Calculated properties

According to rev-vdW-DF2//r2SCAN+rVV10, the reaction EtOH → C2H5O* + H* (by C-H scission; EtOH = ethanol) on bare Ru(0001) (1.01 nm² cell) (remark: not checked against measurements) has a reaction energy to the adsorbed products, relative to the separated reactants of -1.01 eV.